First-principles data

TiAl (P4/mmm), C trapped at a vacancy of Ti, C next to 2 Al and 3 Ti, including the vacancy's formation, C taken from CH4 with release of H2, removed Ti referred to the pure element by r²SCAN+rVV10 on rescaled r²SCAN geometries (remark: not checked against measurements; run without spin, though r2SCAN would give the crystal moments; a site further from the vacancy may bind it more) => solution energy (without zero-point energy) 2.98 eV, solution energy (with zero-point energy from r2SCAN) 2.42 eV
H-terminated Si(110) (apart from the reaction site), band of the umbrella of SiH3 bonded to Ge (one mode per cell) at the reacting site before the step SiH3* → SiH* + H2(g) (at two bonded surface atoms (Ge-SiH3 and Ge-H)), supercell cross-section 1.3 nm² by rev-vdW-DF2 (remark: not checked against measurements) => infrared intensity (per cell, field normal to the surface) 110 km/mol
gaseous Ru(MeCp)2, name: bis(methylcyclopentadienyl)ruthenium by ωB97M-V//ωB97X-D3(BJ) => change in the cation's energy on relaxing from the neutral's geometry -0.22 eV
hydrogenated amorphous silicon carbonitride (a-SiCN:H, 21 at.% H, Si46N32C26H28 cell), one Ne atom, lowest-energy interstitial site of one cell, centre 2.21 Å from the nearest pristine host atom, shortest contact with the host Ne···H 2.22 Å, static configuration by r²SCAN+rVV10 (remark: the glass is a bond-switching model) => Bader charge of Ne -0.03 e, largest displacement of an atom of the glass 0.08 Å, strain energy of the glass 0.00 eV